DFT results

We ran HSE06 on the point defect B$_{\mathrm{C}}$ in 4H-silicon carbide (most favourable atomic arrangement for each defect charge) (remark: not checked against measurements) and found that its lowest principal value of the defect elastic dipole, q = +1, Fermi energy at the valence-band maximum (expansion positive) is 5.0 eV, its intermediate principal value of the elastic dipole tensor (positive = expansive) for charge state +1, Fermi level at the VBM is 5.0 eV and its largest principal value of the elastic dipole tensor in charge state +1 with the Fermi level at the VBM (positive for lattice expansion) is 10.2 eV.

When Si on Hf's site next to interstitial O in HfO2 (Pca21) (in its lowest form at each charge) is calculated with DD-r2SCAN (remark: not checked against measurements), the lowest eigenvalue of the elastic dipole tensor in charge state 0 (positive for lattice expansion) is -1.8 eV, the middle principal value of the elastic dipole tensor P$_{ij}$ at q = 0 (positive = expands the crystal) is 5.6 eV and the largest eigenvalue of the defect force-dipole tensor at charge 0 (positive when the defect expands the lattice) is 15.1 eV.

We ran r²SCAN on Al on Zn's site next to a vacancy of Zn in wurtzite ZnO (P63mc) (in the lowest form on its migration path) (remark: a rival form or path lies close; not checked against measurements) and found that its lowest principal value of the defect elastic dipole, q = -1, Fermi energy at the valence-band maximum (expansion positive) is -4.6 eV, its intermediate principal value of the elastic dipole tensor (positive = expansive) for charge state -1, Fermi level at the VBM is -3.9 eV and its largest principal value of the elastic dipole tensor in charge state -1 with the Fermi level at the VBM (positive for lattice expansion) is -2.6 eV.

When Li on Al's site in α-Al2O3 (R-3c) (in its lowest form at each charge) is calculated with HSEsol (remark: the supercell may bias an open shell's anisotropy; not checked against measurements), the lowest principal value of the defect elastic dipole, q = -1, Fermi energy at the valence-band maximum (expansion positive) is -0.1 eV, the intermediate principal value of the elastic dipole tensor (positive = expansive) for charge state -1, Fermi level at the VBM is 9.0 eV and the largest principal value of the elastic dipole tensor in charge state -1 with the Fermi level at the VBM (positive for lattice expansion) is 9.8 eV.